| compound | symmetry | system | measured | functional | remark | result |
|---|---|---|---|---|---|---|
| BaPI | Cc | (010) surface, 5.1 Å film | - | PET-OMAD-S (machine-learned potential) | doubtful: the cells may differ in a second way, such as a distortion that only some of them made, so their differences needn't come from the stated change | surface energy 0.0 J/m² |
| Ga2TeS | - | sheet | - | HSE06@PBE | doubtful | electron affinity 3.5 eV |
| ordered Zr0.5Hf0.5Si (010) surface | P2_1/m, monoclinic | 3.8 Å thick film | - | DFT-r2SCAN | - | work function 3.9 eV |
| ScGe2SbS5 | P3m1, trigonal | ultrathin sheet, thickness of 2 layers | - | rVV10 | - | cleavage energy 0.5 J/m² |
| Ge2SiN4 (010) surface | P2_1/m, monoclinic | 7.6 Å thick film | - | DFT-PBE | - | ionization energy 5.9 eV |
| CuInAl | - | (110)-oriented slab, thickness ~9 Å, Tl replacing the outermost In atoms | - | PW91 | doubtful | density of states within about 0.2 eV of the Fermi level 0.469 states/eV per atom |
| M'-YTaO4 | P2/c, monoclinic | neutral Y(Ta) defect, 24-atom supercell, elemental reference states | - | DFT-PBE | - | formation energy 4.1 eV |
| CdZnSnO4 | Pmc2_1, orthorhombic | - | - | DFT-PBE | - | formation energy -1.4 eV per atom |
| HfZrCN | R3m, rhombohedral | Mo(Hf) defect, substituted fraction x = 1/7 | - | vdW-DF-cx | - | density of states within about 0.4 eV of the Fermi level 0.229 states/eV per atom |
| ordered Ge0.1875Si0.8125 | R3m, rhombohedral | As(Ge) defect (site 3 of 3), substituted fraction x = 1/6 | - | DFT-r2SCAN | - | lattice constant a 7.752 Å; lattice constant c 18.92 Å; mean distance from the doped site to its 4 nearest neighbours 2.445 Å; change in volume per atom -0.205 % |
| rock-salt PbTe | Fm-3m, cubic | neutral V(Te) defect, supercell size: 32 atoms, chemical potential limit: Pb-rich | - | DFT-PBEsol | - | formation energy 1.3 eV |
| trigonal Te | P3121 | (0001) surface, 6.0 Å film | Te (P3121): electron affinity 4.6 eV | DFT-PBEsol | - | electron affinity 4.9 eV |
| CdSe | - | (10-10)-oriented slab, thickness ~8 Å, S replacing the outermost Se atoms | - | DFT-HSE06 | - | calculated smallest direct gap 2.417 eV |
| Nb2Se3 | P21/m | (010) surface, 5.2 Å film | - | DFT-PBEsol | - | electron affinity 4.5 eV |
| rock-salt ScN | Fm-3m | (110) surface, 11.1 Å film | - | DFT (LDA) | - | work function 3.5 eV |
| ScBiSb2Se2Te4 | - | sheet | - | SCAN | doubtful | electron affinity 4.6 eV |
| Ta2VC3 (010) surface | Immm, orthorhombic | 10.9 Å thick film | - | DFT-r2SCAN | - | work function 3.8 eV |
| RhPd2 (0001) surface | P-3m1, trigonal | 13.5 Å thick film | - | DFT-PBEsol | - | work function 5.2 eV |
| Ni2Cu | P-3m1, trigonal | - | - | PET-OMat-S (machine-learned potential) | - | formation energy 0.0 eV per atom |
| TiGeSi (100) surface | Fdd2, orthorhombic | 6.2 Å thick film | - | PW91 | - | work function 4.1 eV |
| TiCu (11-20) surface | P-6m2, hexagonal | 5.4 Å thick film | - | BLYP | - | density of states within about 0.2 eV of the Fermi level 1.333 states/eV per atom |
| ordered ZnSe0.5Te0.5 | R3m, rhombohedral | In(Zn) defect (next to 1 Se and 3 Te), substituted fraction x = 1/14 | - | DFT-PBE | - | lattice constant a 4.262 Å; lattice constant c 20.88 Å; mean distance from the doped site to its 4 nearest neighbours 2.781 Å; change in volume per atom 3.063 % |
| MgZnO2 | R-3m | Ga substituting for Zn, 1 in 7 | - | DFT-PBE | - | lattice constant a 3.060 Å; lattice constant c 14.90 Å; mean distance from the doped site to its 6 nearest neighbours 2.118 Å; change in volume per atom 1.824 % |
| BaPbS2 | R-3m, rhombohedral | - | - | rVV10 | - | electron effective mass 0.27 electron masses |
| LaAl6 | P4/nbm, tetragonal | Zr(La) defect, substituted fraction x = 1/4 | - | PET-MAD-S 1.6 (machine-learned potential) | - | substitution energy 1.0 eV |
| ordered Hf0.25Ti0.75O2 | Immm, orthorhombic | - | - | DFT-PBE | doubtful: it includes the strain energy of another functional's geometry | energy of mixing from TiO2 and HfO2 in the P42/mnm structure 15.19 meV/atom |
| ScSbSeTe2 | R3m, rhombohedral | ultrathin sheet, layer number N = 1 | - | PBE+D3(BJ) | doubtful | ionization energy 4.4 eV |
| MgCuSe2 (100) surface | Pmn2_1, orthorhombic | 8.0 Å thick film | - | DFT (LDA) | doubtful: it includes the strain energy of another functional's geometry | surface energy 0.5 J/m² |
| Pd | Fm-3m, cubic | neutral N(i) defect, calculated in a cell of 27 atoms | - | DFT-r2SCAN | - | largest shift of a host atom 0.054 Å |
| W2S3Se | P21/m | sheet, 1 layer | - | optB86b-vdW | doubtful | ionization energy 5.5 eV |
| tetragonal rutile VO2 (001) surface | - | 6.8 Å thick film | - | WC | - | density of states within about 0.2 eV of the Fermi level 0.678 states/eV per atom |
| ordered Hf0.5Ti0.5Si2 | F222, orthorhombic | neutral V(Si) defect (14-fold site), 36-atom supercell, elemental reference states | - | DFT-PBE | doubtful: it includes the strain energy of another functional's geometry | formation energy 2.1 eV |